Computed values

Crystal & Space group & Theory & Result \\
\hline
trigonal LiAcPt$_{2}$Si$_{2}$ & P$\bar{3}$m1 & r²SCAN & absorption cross section per unit volume of a small sphere in water from 400 to 700 nm 22 μm²/μm³; absorption cross section per unit volume of a small sphere in water from 700 to 1350 nm 7.8 μm²/μm³ \\
rhombohedral NaSn$_{3}$SbTe$_{5}$ & R3m & r2SCAN+rVV10 & n(Te 5s) per atom summed over filled states 1.8; tellurium 5s band centre (filled states only, valence band top at zero) -11.52 eV; n(Te 5p) per atom summed over filled states 4.4; tellurium 5p band centre (filled states only, valence band top at zero) -2.93 eV \\
tetragonal Ba$_{7}$InSb$_{2}$O$_{2}$ & I4/mmm & r2SCAN+rVV10 & n(Ba 5p) per atom summed over filled states 5.9; normalized first moment of the occupied Ba 5p projected density of states about E$_{F}$ -14.15 eV; n(In 5s) per atom summed over filled states 1.6; normalized first moment of the occupied In 5s projected density of states about E$_{F}$ -4.77 eV; n(In 5p) per atom summed over filled states 3.3; normalized first moment of the occupied In 5p projected density of states about E$_{F}$ -0.58 eV \\
monoclinic YZn$_{3}$Ga$_{2}$ & C2/m & r²SCAN & mean Bader charge on yttrium atoms 1.64 e; mean Bader charge on zinc atoms -0.11 e; mean Bader charge on gallium atoms -0.65 e \\
FeTh2S5 & C2/c & r²SCAN & n(Fe 3d) per atom summed over filled states 6.3; iron 3d band centre (filled states only, valence band top at zero) -3.17 eV; n(Th 6d) per atom summed over filled states 2.2; n(Th 5f) per atom summed over filled states 0.6; thorium 5f band centre (filled states only, valence band top at zero) -2.35 eV; n(S 3p) per atom summed over filled states 4.6 \\
orthorhombic Ni$_{2}$Pd$_{4}$P$_{3}$ & Amm2 & r²SCAN & elastic constant C$_{11}$ 194 GPa; elastic constant C$_{12}$ 154 GPa; elastic constant C$_{13}$ 118 GPa; elastic constant C$_{22}$ 250 GPa; elastic constant C$_{23}$ 153 GPa; elastic constant C$_{33}$ 185 GPa \\
monoclinic Ti$_{2}$V & P2$_{1}$/m & r²SCAN & shortest Ti–V distance 2.65 Å \\
orthorhombic Tm$_{2}$ReB$_{6}$ & Pbam & r²SCAN & imaginary part of the dielectric constant due to interband transitions at 3 eV 13; imaginary part of the dielectric constant due to interband transitions at 5 eV 9.8 \\